Simulation summary

| Formula | Symmetry | Theory | Largest paramagnetic-state d-shell local moment at long times [Bohr magnetons] | Maximum equal-time d-shell moment [Bohr magnetons] | Quasiparticle mass enhancement |
|---|---|---|---|---|---|
| rhombohedral Cr₇Nb₆ | R3̄m, rhombohedral | PBEsol+DMFT | 0.325 | 2.046 | 1.256 |